Relaxed structures from a DFT study of Hf on Pt's site in free-standing monolayer 1T-PtSe2

They can include metastable forms and reference structures, such as a clean host or a free molecule. Learned potentials proposed many of the starting structures, and made any amorphous part.

A slab (HfPt63Se128), relaxed in r2SCAN+rVV10:
192
Lattice="29.4756 0 0 -14.7378 25.5266 0 0 0 19" pbc="T T F"
Se 27.474 1.15 7.947
Se 1.881 1.101 8.107
Se 14.728 23.316 8.07
Se 23.97 1.046 8.183
Se 5.514 1.057 8.186
Se 9.205 1.06 8.187
Se 12.894 1.06 8.189
Se 16.584 1.059 8.189
Se 20.274 1.057 8.186
Se 3.659 4.24 8.196
Se 25.812 4.248 8.179
Se 0.006 4.252 8.194
Se 7.361 4.251 8.183
Se 11.05 4.251 8.184
Se 14.738 4.251 8.184
Se 18.425 4.251 8.182
Se 22.111 4.251 8.173
Se -1.836 7.44 8.197
Se 1.833 7.44 8.199
Se 5.521 7.441 8.184
Se 9.208 7.443 8.182
Se 12.895 7.444 8.181
Se 16.581 7.444 8.181
Se 20.269 7.445 8.183
Se 23.959 7.441 8.188
Se -3.681 10.633 8.196
Se -0.001 10.634 8.198
Se 3.679 10.634 8.192
Se 7.365 10.636 8.184
Se 11.052 10.637 8.181
Se 14.739 10.637 8.181
Se 18.426 10.637 8.185
Se 22.113 10.635 8.191
Se -5.525 13.827 8.196
Se -1.842 13.826 8.198
Se 1.84 13.827 8.196
Se 5.524 13.829 8.19
Se 9.21 13.832 8.184
Se 12.896 13.831 8.182
Se 16.582 13.83 8.184
Se 20.267 13.829 8.191
Se -7.369 17.02 8.196
Se -3.685 17.018 8.198
Se -0.001 17.018 8.198
Se 3.684 17.02 8.196
Se 7.369 17.025 8.192
Se 11.055 17.028 8.184
Se 14.737 17.025 8.18
Se 18.424 17.023 8.188
Se -9.215 20.214 8.194
Se -5.529 20.209 8.196
Se -1.843 20.208 8.197
Se 1.843 20.209 8.198
Se 5.528 20.211 8.199
Se 9.211 20.221 8.2
Se 12.897 20.244 8.196
Se 16.582 20.216 8.181
Se -11.063 23.406 8.19
Se -7.377 23.399 8.194
Se -3.688 23.398 8.194
Se 0 23.397 8.194
Se 3.689 23.397 8.195
Se 7.378 23.395 8.199
Se 11.056 23.396 8.196
Pt 3.664 0.002 9.51
Pt 7.355 0 9.515
Pt 11.048 0 9.516
Pt 14.738 0 9.516
Pt 18.429 0 9.516
Pt 22.123 0 9.514
Pt 25.81 0.001 9.509
Hf 29.261 0.06 9.513
Pt 1.833 3.186 9.531
Pt 5.517 3.186 9.509
Pt 9.205 3.189 9.509
Pt 12.894 3.19 9.511
Pt 16.582 3.19 9.51
Pt 20.27 3.189 9.505
Pt 23.956 3.186 9.495
Pt 27.639 3.174 9.502
Pt -3.676 6.367 9.515
Pt 0 6.373 9.528
Pt 3.679 6.372 9.515
Pt 7.365 6.378 9.508
Pt 11.051 6.38 9.507
Pt 14.738 6.381 9.506
Pt 18.424 6.38 9.506
Pt 22.111 6.378 9.506
Pt -5.523 9.566 9.517
Pt -1.841 9.568 9.523
Pt 1.841 9.568 9.522
Pt 5.525 9.569 9.511
Pt 9.21 9.572 9.507
Pt 12.895 9.573 9.506
Pt 16.581 9.572 9.507
Pt 20.266 9.571 9.511
Pt -7.368 12.762 9.518
Pt -3.684 12.761 9.522
Pt 0 12.762 9.523
Pt 3.685 12.762 9.517
Pt 7.369 12.764 9.51
Pt 11.054 12.765 9.507
Pt 14.738 12.765 9.507
Pt 18.422 12.765 9.512
Pt -9.213 15.958 9.517
Pt -5.528 15.955 9.522
Pt -1.843 15.954 9.523
Pt 1.842 15.954 9.522
Pt 5.528 15.956 9.517
Pt 9.214 15.959 9.511
Pt 12.897 15.959 9.507
Pt 16.579 15.959 9.509
Pt -7.374 19.149 9.52
Pt -3.687 19.146 9.522
Pt -0.001 19.146 9.523
Pt 3.686 19.146 9.523
Pt 7.372 19.149 9.523
Pt -11.059 19.155 9.515
Pt 11.061 19.157 9.514
Pt 14.738 19.154 9.505
Pt -9.223 22.342 9.518
Pt -5.533 22.338 9.52
Pt -1.845 22.337 9.52
Pt 1.844 22.337 9.521
Pt 5.531 22.337 9.524
Pt 9.218 22.34 9.532
Pt 12.898 22.35 9.532
Pt 16.569 22.346 9.503
Se 3.678 2.121 10.839
Se 7.36 2.129 10.834
Se 11.049 2.13 10.836
Se 14.738 2.13 10.837
Se 18.428 2.13 10.835
Se 22.117 2.132 10.829
Se 25.792 2.129 10.832
Se -1.842 5.28 10.835
Se 5.524 5.313 10.835
Se 9.209 5.318 10.833
Se 12.895 5.319 10.833
Se 16.581 5.318 10.832
Se 20.267 5.316 10.83
Se 23.95 5.305 10.828
Se -3.683 8.497 10.845
Se 3.687 8.504 10.841
Se 7.369 8.506 10.833
Se 11.053 8.509 10.831
Se 14.737 8.509 10.831
Se 18.422 8.507 10.833
Se 22.107 8.501 10.836
Se -5.528 11.694 10.844
Se -1.842 11.696 10.848
Se 1.845 11.697 10.845
Se 5.53 11.697 10.837
Se 9.212 11.699 10.832
Se 12.895 11.7 10.831
Se 16.578 11.699 10.833
Se 20.263 11.697 10.839
Se -7.372 14.89 10.844
Se -3.686 14.889 10.847
Se 0.001 14.89 10.848
Se 3.688 14.889 10.843
Se 7.374 14.891 10.837
Se 11.056 14.893 10.833
Se 14.736 14.893 10.832
Se 18.417 14.893 10.837
Se -9.217 18.085 10.845
Se -5.531 18.083 10.846
Se -1.844 18.082 10.848
Se 1.843 18.082 10.848
Se 5.531 18.081 10.846
Se 9.219 18.084 10.841
Se 12.9 18.086 10.834
Se 16.572 18.087 10.832
Se -11.075 21.285 10.835
Se -7.378 21.277 10.845
Se -3.688 21.275 10.845
Se 0 21.275 10.846
Se 3.687 21.275 10.848
Se 14.742 21.277 10.837
Se -9.23 24.473 10.838
Se -5.534 24.466 10.843
Se -1.844 24.466 10.842
Se 1.846 24.467 10.842
Se 5.537 24.468 10.844
Se 9.239 24.482 10.84
Se 1.847 5.312 10.852
Se 0 8.503 10.852
Se 7.373 21.275 10.855
Se 11.066 21.274 10.852
Se -12.871 24.442 10.9
Se -0.007 2.251 11.009
Se 12.754 24.391 11.053

A slab (HfPt24Se50, charge -1, net moment 1 μB), relaxed in r2SCAN+rVV10:
75
Lattice="18.4222 0 0 -9.2111 15.9541 0 0 0 19" pbc="T T F"
Se 1.968 1.136 7.885
Se 16.46 1.142 7.938
Se 3.753 4.293 8.039
Se 5.526 1.059 8.086
Se 9.212 1.061 8.109
Se 12.886 1.059 8.104
Se -0.024 4.243 8.109
Se 14.763 4.233 8.117
Se 7.361 4.265 8.079
Se 11.056 4.269 8.081
Se -1.841 7.442 8.115
Se 1.835 7.439 8.109
Se 5.527 7.444 8.091
Se 12.902 7.445 8.104
Se 9.214 7.46 8.098
Se -3.684 10.638 8.116
Se -0.004 10.634 8.112
Se 3.684 10.638 8.115
Se 7.372 10.651 8.107
Se 11.054 10.66 8.12
Se -5.537 13.817 8.107
Se -1.847 13.824 8.11
Se 1.84 13.826 8.111
Se 5.532 13.826 8.116
Se 9.21 13.83 8.099
Pt 3.676 0.007 9.399
Pt 7.359 0.002 9.426
Pt 14.74 0.007 9.419
Pt 1.801 3.147 9.414
Pt 5.525 3.194 9.401
Pt 9.217 3.192 9.417
Pt 12.883 3.189 9.421
Pt 0 6.369 9.436
Pt 3.686 6.372 9.413
Pt 7.37 6.386 9.415
Pt 11.053 6.387 9.422
Pt 14.743 6.368 9.433
Pt -5.529 9.577 9.433
Pt -1.844 9.569 9.438
Pt 1.842 9.568 9.432
Pt 5.528 9.579 9.429
Pt 9.21 9.586 9.432
Pt -3.692 12.767 9.438
Pt -0.003 12.762 9.435
Pt 3.688 12.765 9.438
Pt 7.371 12.782 9.446
Pt 1.844 15.952 9.436
Hf 0.038 0.331 9.473
Pt -1.832 3.174 9.455
Pt -7.375 12.785 9.452
Se 3.687 2.132 10.715
Se 7.355 2.132 10.74
Se 1.854 5.27 10.718
Se 5.528 5.314 10.729
Se 9.211 5.317 10.735
Se 12.889 5.312 10.746
Se 7.367 8.512 10.744
Se -3.714 14.909 10.739
Se 11.06 2.122 10.76
Se 14.722 2.118 10.762
Se -1.842 5.297 10.759
Se -3.686 8.5 10.757
Se 0.002 8.501 10.76
Se 3.679 8.497 10.755
Se 11.051 8.512 10.753
Se -5.529 11.698 10.765
Se -1.845 11.701 10.762
Se 1.841 11.698 10.758
Se 5.526 11.707 10.768
Se 9.206 11.713 10.761
Se -7.298 14.876 10.849
Se -0.007 14.89 10.76
Se 3.706 14.903 10.75
Se 7.319 14.88 10.828
Se -0.101 2.286 11.115

A slab (HfPt24Se50, charge -1, net moment 1 μB), relaxed in rev-vdW-DF2:
75
Lattice="18.5935 0 0 -9.2967 16.1024 0 0 0 19" pbc="T T F"
Se 1.994 1.17 7.89
Se 16.628 1.142 7.951
Se 5.573 1.066 8.114
Se 9.29 1.069 8.136
Se 13.005 1.067 8.114
Se -0.004 4.301 8.107
Se 3.709 4.282 8.121
Se 7.424 4.303 8.1
Se 11.168 4.301 8.1
Se 14.893 4.27 8.13
Se -1.858 7.513 8.123
Se 1.858 7.515 8.124
Se 5.568 7.515 8.117
Se 9.297 7.531 8.107
Se 13.024 7.511 8.116
Se -3.718 10.735 8.127
Se 0 10.739 8.128
Se 3.717 10.737 8.128
Se 7.438 10.759 8.126
Se 11.157 10.758 8.129
Se -5.591 13.95 8.125
Se -1.863 13.954 8.13
Se 1.857 13.954 8.132
Se 5.587 13.955 8.125
Se 9.306 13.972 8.117
Pt 3.696 0.007 9.423
Pt 14.881 0.006 9.426
Pt 5.582 3.218 9.432
Pt 9.294 3.221 9.439
Pt 13.009 3.215 9.436
Pt -3.71 6.425 9.443
Pt 3.71 6.429 9.443
Pt 7.439 6.445 9.434
Pt 11.151 6.443 9.434
Pt -5.58 9.666 9.445
Pt 5.58 9.67 9.446
Pt 9.296 9.675 9.444
Hf 0.066 0.342 9.476
Pt -1.821 3.192 9.464
Pt 1.818 3.19 9.451
Pt -0.002 6.432 9.453
Pt -1.862 9.659 9.45
Pt 1.86 9.662 9.451
Pt -7.442 12.903 9.468
Pt -3.729 12.883 9.455
Pt -0.003 12.883 9.456
Pt 3.725 12.886 9.454
Pt 7.448 12.912 9.459
Pt -1.874 16.1 9.454
Pt 1.861 16.101 9.455
Se 3.725 2.139 10.76
Se 7.415 2.144 10.775
Se 11.17 2.145 10.775
Se 14.86 2.133 10.768
Se -1.859 5.335 10.768
Se 1.857 5.33 10.76
Se 5.58 5.361 10.756
Se 9.295 5.365 10.753
Se 13.011 5.361 10.757
Se -3.72 8.577 10.769
Se -0.001 8.581 10.776
Se 3.717 8.581 10.771
Se 7.44 8.592 10.762
Se 11.152 8.588 10.762
Se -5.582 11.806 10.784
Se -1.866 11.809 10.78
Se 1.861 11.81 10.78
Se 5.585 11.817 10.777
Se 9.294 11.819 10.778
Se -3.763 15.048 10.762
Se -0.008 15.027 10.786
Se 3.744 15.046 10.768
Se 7.402 15.037 10.833
Se -7.381 15.01 10.875
Se 0.002 2.337 11.11

A slab (HfPt63Se128, charge -1, net moment 1 μB), relaxed in r2SCAN+rVV10:
192
Lattice="29.4756 0 0 -14.7378 25.5266 0 0 0 19" pbc="T T F"
Se 1.962 1.149 7.94
Se 27.521 1.137 7.953
Se 5.521 1.055 8.121
Se 9.204 1.06 8.131
Se 12.894 1.059 8.13
Se 16.58 1.061 8.131
Se 20.269 1.058 8.128
Se 23.95 1.059 8.123
Se 3.666 4.244 8.133
Se 25.83 4.235 8.14
Se -0.012 4.258 8.135
Se 7.358 4.258 8.107
Se 11.056 4.252 8.115
Se 14.734 4.253 8.112
Se 18.429 4.253 8.117
Se 22.107 4.256 8.11
Se -1.834 7.436 8.143
Se 1.833 7.438 8.143
Se 5.515 7.435 8.122
Se 9.208 7.445 8.111
Se 12.894 7.444 8.107
Se 16.583 7.444 8.109
Se 20.269 7.441 8.114
Se 23.963 7.436 8.124
Se -3.677 10.63 8.132
Se -0.001 10.633 8.141
Se 3.677 10.632 8.134
Se 7.36 10.637 8.12
Se 11.05 10.638 8.108
Se 14.738 10.64 8.106
Se 18.426 10.638 8.111
Se 22.113 10.635 8.12
Se -5.523 13.831 8.13
Se -1.84 13.827 8.138
Se 1.839 13.829 8.14
Se 5.523 13.829 8.129
Se 9.207 13.833 8.119
Se 12.895 13.835 8.112
Se 16.581 13.836 8.114
Se 20.269 13.832 8.119
Se -7.371 17.027 8.127
Se -3.681 17.022 8.138
Se -0.004 17.022 8.138
Se 3.684 17.021 8.138
Se 7.364 17.026 8.127
Se 11.057 17.029 8.12
Se 14.735 17.034 8.116
Se 18.423 17.029 8.121
Se -9.215 20.218 8.136
Se -5.527 20.211 8.137
Se -1.844 20.206 8.14
Se 1.843 20.209 8.14
Se 5.525 20.21 8.136
Se 9.213 20.218 8.135
Se 12.895 20.229 8.13
Se 16.579 20.236 8.135
Se -11.064 23.399 8.134
Se -7.376 23.399 8.136
Se -3.688 23.397 8.136
Se -0.002 23.397 8.138
Se 3.686 23.396 8.135
Se 7.372 23.399 8.135
Se 11.06 23.402 8.133
Se 14.739 23.385 8.09
Pt 3.674 0.006 9.441
Pt 25.799 0.006 9.44
Pt 5.528 3.187 9.44
Pt 9.203 3.191 9.443
Pt 12.898 3.191 9.445
Pt 16.576 3.191 9.445
Pt 20.273 3.19 9.444
Pt 23.95 3.186 9.444
Pt 7.367 6.38 9.44
Pt 11.052 6.382 9.436
Pt 14.739 6.382 9.434
Pt 18.423 6.383 9.438
Pt 22.11 6.378 9.443
Pt -5.523 9.566 9.449
Pt 9.21 9.573 9.437
Pt 12.895 9.575 9.431
Pt 16.581 9.574 9.432
Pt 20.266 9.572 9.439
Pt -7.368 12.764 9.446
Pt 7.369 12.764 9.446
Pt 11.054 12.766 9.436
Pt 14.738 12.768 9.434
Pt 18.422 12.767 9.437
Pt -9.211 15.959 9.447
Pt 9.21 15.959 9.447
Pt 12.9 15.961 9.441
Pt 16.576 15.962 9.442
Pt 14.738 19.159 9.45
Pt 7.355 0 9.456
Pt 11.048 0 9.456
Pt 14.737 0.001 9.457
Pt 18.426 -0.001 9.456
Pt 22.116 0 9.457
Hf 0.019 0.254 9.48
Pt -1.822 3.171 9.475
Pt 1.82 3.175 9.468
Pt -3.676 6.365 9.459
Pt 0.001 6.372 9.478
Pt 3.678 6.37 9.458
Pt -1.842 9.568 9.465
Pt 1.841 9.567 9.465
Pt 5.523 9.567 9.451
Pt -3.684 12.76 9.456
Pt -0.001 12.762 9.465
Pt 3.684 12.761 9.457
Pt -5.532 15.956 9.456
Pt -1.84 15.953 9.464
Pt 1.84 15.954 9.465
Pt 5.531 15.955 9.456
Pt -7.373 19.149 9.46
Pt -3.687 19.147 9.465
Pt 0 19.146 9.466
Pt 3.685 19.146 9.465
Pt 7.373 19.149 9.459
Pt -11.06 19.157 9.454
Pt 11.058 19.156 9.453
Pt -9.221 22.344 9.464
Pt -5.532 22.337 9.462
Pt -1.845 22.337 9.464
Pt 1.843 22.337 9.463
Pt 5.53 22.338 9.462
Pt 9.219 22.342 9.462
Pt -12.902 22.355 9.47
Pt 12.901 22.355 9.464
Se 3.699 2.121 10.778
Se 7.357 2.129 10.775
Se 11.058 2.129 10.776
Se 14.732 2.128 10.779
Se 18.43 2.131 10.772
Se 22.107 2.128 10.776
Se 25.794 2.118 10.783
Se -1.845 5.294 10.792
Se 1.847 5.288 10.785
Se 5.531 5.31 10.768
Se 9.21 5.318 10.761
Se 12.896 5.322 10.761
Se 16.579 5.32 10.761
Se 20.265 5.318 10.764
Se 23.946 5.308 10.771
Se -3.687 8.499 10.782
Se 0 8.504 10.798
Se 3.686 8.502 10.784
Se 7.372 8.505 10.767
Se 11.055 8.511 10.758
Se 14.738 8.512 10.755
Se 18.421 8.512 10.76
Se 22.106 8.505 10.768
Se -5.53 11.694 10.775
Se -1.846 11.699 10.789
Se 1.846 11.697 10.788
Se 5.53 11.701 10.778
Se 9.215 11.699 10.764
Se 12.896 11.703 10.759
Se 16.58 11.701 10.758
Se 20.261 11.703 10.767
Se -7.378 14.886 10.778
Se -3.686 14.887 10.783
Se -0.003 14.887 10.793
Se 3.693 14.886 10.785
Se 7.37 14.887 10.778
Se 11.059 14.891 10.764
Se 14.735 14.891 10.766
Se 18.423 14.89 10.767
Se -9.217 18.081 10.778
Se -5.532 18.079 10.784
Se -1.844 18.08 10.789
Se 1.842 18.08 10.789
Se 5.532 18.081 10.784
Se 9.216 18.081 10.777
Se 12.899 18.085 10.77
Se 16.575 18.085 10.772
Se -11.061 21.275 10.788
Se -7.375 21.276 10.788
Se -3.689 21.276 10.789
Se 0 21.274 10.79
Se 3.687 21.275 10.788
Se 7.374 21.276 10.787
Se 11.062 21.277 10.784
Se 14.736 21.283 10.782
Se -9.241 24.482 10.776
Se -5.534 24.467 10.785
Se -1.846 24.471 10.786
Se 1.844 24.467 10.784
Se 5.531 24.467 10.787
Se 9.236 24.478 10.775
Se -12.828 24.439 10.889
Se 12.836 24.446 10.873
Se -0.006 2.312 11.06

A slab (HfPt24Se50, charge -2), relaxed in r2SCAN+rVV10:
75
Lattice="18.4222 0 0 -9.2111 15.9541 0 0 0 19" pbc="T T F"
Se 4.003 4.445 7.726
Se 1.933 1.108 7.807
Se 16.46 1.137 7.92
Se 7.389 4.28 7.948
Se 5.52 1.058 7.956
Se 9.218 1.068 7.999
Se 12.89 1.059 8.037
Se 11.05 4.285 7.983
Se -1.852 7.431 8.027
Se 1.827 7.423 7.989
Se 5.546 7.47 7.969
Se 9.23 7.483 8.007
Se 12.901 7.451 8.025
Se -3.691 10.635 8.027
Se -0.012 10.626 8.003
Se 3.69 10.638 8.019
Se 7.378 10.659 8.03
Se -5.549 13.807 8.022
Se -1.854 13.817 7.998
Se 1.839 13.824 8.009
Se -0.058 4.185 8.058
Se 14.761 4.229 8.051
Se 11.048 10.679 8.055
Se 5.535 13.833 8.055
Se 9.201 13.884 8.085
Pt 5.539 3.209 9.24
Pt 3.678 0.014 9.288
Pt 7.355 0.005 9.302
Pt 1.779 3.104 9.271
Pt 9.219 3.196 9.312
Pt 12.868 3.188 9.345
Pt 0.003 6.343 9.329
Pt 3.703 6.374 9.261
Pt 7.375 6.394 9.295
Pt 11.053 6.394 9.337
Pt -1.844 9.562 9.341
Pt 1.838 9.555 9.317
Pt 5.528 9.584 9.341
Pt -3.693 12.767 9.342
Pt -0.008 12.757 9.326
Pt 3.68 12.761 9.349
Pt 1.835 15.949 9.342
Pt 14.73 0.005 9.373
Pt 16.554 3.163 9.432
Pt 14.741 6.367 9.359
Pt -5.531 9.583 9.355
Pt 9.21 9.597 9.36
Pt -7.38 12.803 9.394
Pt 7.364 12.789 9.39
Hf 0.038 0.418 9.506
Se 3.675 2.174 10.533
Se 1.882 5.221 10.547
Se 7.347 2.13 10.621
Se 5.53 5.312 10.581
Se 9.202 5.317 10.631
Se 0.008 8.488 10.649
Se 3.666 8.482 10.648
Se 7.36 8.508 10.649
Se 1.829 11.685 10.65
Se -3.703 14.918 10.63
Se -0.021 14.886 10.647
Se 11.05 2.11 10.678
Se 14.68 2.114 10.72
Se -1.837 5.307 10.689
Se 12.879 5.312 10.668
Se -3.683 8.504 10.673
Se 11.053 8.516 10.679
Se -5.519 11.704 10.688
Se -1.841 11.699 10.661
Se 5.505 11.714 10.704
Se 9.201 11.721 10.701
Se 3.679 14.888 10.677
Se -7.273 14.896 10.781
Se 7.311 14.875 10.775
Se -0.383 2.18 11.274

A slab (HfPt24Se50, charge -2), relaxed in rev-vdW-DF2:
75
Lattice="18.5935 0 0 -9.2967 16.1024 0 0 0 19" pbc="T T F"
Se 1.99 1.176 7.854
Se 16.651 1.128 8
Se 5.564 1.072 8.124
Se 9.278 1.072 8.146
Se 12.997 1.068 8.116
Se -0.01 4.301 8.089
Se 3.743 4.299 8.105
Se 7.418 4.308 8.099
Se 11.174 4.308 8.09
Se 14.885 4.271 8.14
Se -1.866 7.515 8.102
Se 1.87 7.526 8.107
Se 5.568 7.52 8.113
Se 9.301 7.543 8.091
Se 13.022 7.513 8.118
Se -3.725 10.735 8.118
Se 0.005 10.749 8.117
Se 3.718 10.74 8.125
Se 7.441 10.764 8.117
Se 11.158 10.761 8.136
Se -5.597 13.947 8.127
Se -1.865 13.96 8.13
Se 1.853 13.956 8.133
Se 5.59 13.959 8.123
Se 9.32 13.979 8.131
Pt 3.671 0.004 9.425
Pt 14.872 0.005 9.431
Pt 1.792 3.178 9.437
Pt 5.585 3.225 9.435
Pt 9.287 3.223 9.443
Pt 12.996 3.213 9.438
Pt -3.706 6.429 9.44
Pt -0.011 6.433 9.433
Pt 3.712 6.434 9.432
Pt 7.439 6.449 9.431
Pt 11.141 6.442 9.428
Pt -5.58 9.669 9.447
Pt -1.866 9.658 9.437
Pt 1.859 9.666 9.441
Pt 5.579 9.675 9.442
Pt 9.291 9.675 9.442
Pt 7.413 0.001 9.459
Pt 11.147 -0.001 9.46
Hf 0.144 0.349 9.502
Pt -1.807 3.197 9.472
Pt -7.438 12.903 9.484
Pt -3.737 12.88 9.454
Pt -0.005 12.886 9.454
Pt 3.721 12.891 9.454
Pt 7.45 12.919 9.458
Se 3.703 2.145 10.746
Se 1.85 5.323 10.729
Se 7.394 2.137 10.793
Se 11.165 2.143 10.782
Se 14.843 2.13 10.769
Se -1.858 5.34 10.765
Se 5.569 5.365 10.758
Se 9.292 5.366 10.751
Se 13.001 5.361 10.75
Se -3.718 8.581 10.766
Se -0.005 8.581 10.757
Se 3.709 8.582 10.768
Se 7.437 8.596 10.758
Se 11.144 8.585 10.76
Se -5.581 11.804 10.798
Se -1.872 11.807 10.771
Se 1.852 11.807 10.782
Se 5.584 11.826 10.774
Se 9.281 11.813 10.784
Se -3.78 15.049 10.758
Se -0.025 15.022 10.794
Se 3.732 15.049 10.775
Se 7.407 15.049 10.817
Se -7.379 14.998 10.923
Se -0.004 2.32 11.146

A slab (HfPt63Se128, charge -2), relaxed in r2SCAN+rVV10:
192
Lattice="29.4756 0 0 -14.7378 25.5266 0 0 0 19" pbc="T T F"
Se 1.963 1.15 7.933
Se 27.519 1.144 7.953
Se 5.526 1.057 8.131
Se 9.205 1.061 8.144
Se 12.897 1.064 8.147
Se 16.576 1.064 8.148
Se 20.267 1.064 8.148
Se 23.945 1.06 8.133
Se 3.66 4.242 8.145
Se 25.816 4.24 8.149
Se -0.002 4.256 8.13
Se 7.365 4.259 8.122
Se 11.052 4.256 8.14
Se 14.737 4.254 8.131
Se 18.423 4.257 8.143
Se 22.109 4.259 8.126
Se 5.514 7.436 8.137
Se 9.211 7.446 8.135
Se 12.891 7.448 8.137
Se 16.582 7.448 8.138
Se 20.262 7.445 8.137
Se 23.959 7.437 8.14
Se -3.681 10.63 8.143
Se 3.679 10.63 8.143
Se 7.365 10.639 8.141
Se 11.049 10.637 8.136
Se 14.737 10.641 8.14
Se 18.423 10.637 8.136
Se 22.111 10.639 8.141
Se -5.53 13.83 8.144
Se 5.528 13.831 8.146
Se 9.205 13.833 8.141
Se 12.896 13.835 8.144
Se 16.577 13.835 8.143
Se 20.268 13.833 8.141
Se -7.37 17.021 8.136
Se -0.001 17.022 8.147
Se 7.369 17.022 8.139
Se 11.056 17.029 8.144
Se 14.736 17.033 8.138
Se 18.418 17.027 8.142
Se -9.217 20.217 8.146
Se -5.526 20.21 8.147
Se 5.524 20.212 8.149
Se 9.215 20.218 8.148
Se 12.893 20.229 8.145
Se 16.58 20.229 8.146
Se -11.062 23.396 8.137
Se -7.374 23.399 8.145
Se -3.687 23.396 8.144
Se 3.684 23.397 8.147
Se 7.371 23.401 8.148
Se 11.06 23.398 8.138
Se 14.74 23.386 8.096
Se -1.838 7.439 8.151
Se 1.836 7.44 8.151
Se 0 10.634 8.152
Se -1.84 13.828 8.153
Se 1.839 13.828 8.153
Se -3.683 17.021 8.151
Se 3.683 17.022 8.153
Se -1.846 20.208 8.15
Se 1.845 20.209 8.152
Se 0 23.401 8.151
Pt 3.674 0.005 9.442
Pt 25.795 0.006 9.445
Pt 7.356 0 9.467
Pt 11.047 -0.002 9.469
Pt 14.736 0.001 9.475
Pt 18.424 0 9.471
Pt 22.115 0.002 9.47
Hf 0.02 0.266 9.47
Pt -1.815 3.175 9.476
Pt 1.813 3.172 9.469
Pt 5.53 3.186 9.451
Pt 9.197 3.19 9.46
Pt 12.902 3.192 9.466
Pt 16.57 3.192 9.467
Pt 20.275 3.192 9.464
Pt 23.943 3.187 9.455
Pt -3.678 6.368 9.471
Pt -0.002 6.369 9.481
Pt 3.676 6.367 9.469
Pt 7.365 6.379 9.458
Pt 11.051 6.383 9.464
Pt 14.736 6.381 9.461
Pt 18.422 6.384 9.466
Pt 22.107 6.379 9.461
Pt -5.523 9.568 9.467
Pt -1.845 9.568 9.474
Pt 1.843 9.569 9.475
Pt 5.521 9.566 9.465
Pt 9.21 9.573 9.464
Pt 12.891 9.576 9.463
Pt 16.582 9.577 9.463
Pt 20.263 9.573 9.464
Pt -7.369 12.765 9.468
Pt -3.686 12.759 9.469
Pt 0 12.763 9.477
Pt 3.683 12.759 9.469
Pt 7.369 12.765 9.469
Pt 11.052 12.766 9.464
Pt 14.737 12.77 9.467
Pt 18.42 12.766 9.463
Pt -9.208 15.961 9.466
Pt -5.537 15.956 9.47
Pt -1.837 15.954 9.476
Pt 1.835 15.954 9.476
Pt 5.535 15.957 9.472
Pt 9.206 15.96 9.468
Pt 12.902 15.963 9.468
Pt 16.571 15.962 9.466
Pt -7.374 19.146 9.47
Pt -3.687 19.147 9.477
Pt -0.001 19.145 9.476
Pt 3.685 19.148 9.479
Pt 7.371 19.148 9.472
Pt -11.06 19.157 9.47
Pt 11.058 19.159 9.471
Pt 14.736 19.161 9.466
Pt -9.223 22.343 9.471
Pt -5.529 22.338 9.472
Pt -1.847 22.337 9.475
Pt 1.844 22.338 9.477
Pt 5.526 22.339 9.474
Pt 9.221 22.345 9.472
Pt -12.901 22.356 9.475
Pt 12.901 22.358 9.473
Se 3.683 2.121 10.783
Se 7.359 2.127 10.792
Se 11.048 2.128 10.789
Se 14.735 2.126 10.802
Se 18.42 2.13 10.792
Se 22.113 2.129 10.795
Se 25.787 2.121 10.785
Se -1.845 5.289 10.795
Se 1.841 5.285 10.79
Se 5.528 5.305 10.782
Se 9.204 5.315 10.784
Se 12.894 5.318 10.786
Se 16.577 5.319 10.787
Se 20.268 5.317 10.788
Se 23.945 5.308 10.786
Se -3.686 8.501 10.796
Se -0.002 8.505 10.803
Se 3.684 8.499 10.795
Se 7.366 8.503 10.787
Se 11.051 8.511 10.789
Se 14.736 8.512 10.784
Se 18.422 8.513 10.79
Se 22.105 8.505 10.789
Se -5.527 11.699 10.794
Se -1.846 11.695 10.8
Se 1.844 11.696 10.801
Se 5.524 11.697 10.792
Se 9.214 11.701 10.791
Se 12.893 11.702 10.79
Se 16.58 11.703 10.791
Se 20.259 11.702 10.79
Se -7.374 14.887 10.799
Se -3.691 14.888 10.796
Se -0.001 14.888 10.808
Se 3.687 14.887 10.797
Se 7.371 14.887 10.801
Se 11.052 14.894 10.791
Se 14.737 14.895 10.799
Se 18.42 14.894 10.789
Se -9.215 18.083 10.793
Se -5.533 18.08 10.795
Se -1.842 18.08 10.801
Se 1.839 18.079 10.801
Se 5.53 18.081 10.798
Se 9.213 18.084 10.793
Se 12.899 18.09 10.792
Se 16.574 18.088 10.79
Se -11.063 21.279 10.797
Se -7.377 21.279 10.795
Se -3.69 21.276 10.8
Se -0.003 21.272 10.801
Se 3.686 21.277 10.803
Se 7.373 21.28 10.797
Se 11.062 21.282 10.797
Se 14.736 21.287 10.792
Se -9.241 24.479 10.783
Se -5.535 24.465 10.798
Se -1.85 24.468 10.799
Se 1.845 24.468 10.8
Se 5.53 24.465 10.801
Se 9.235 24.48 10.785
Se -12.833 24.446 10.885
Se 12.838 24.454 10.872
Se 0 2.309 11.067
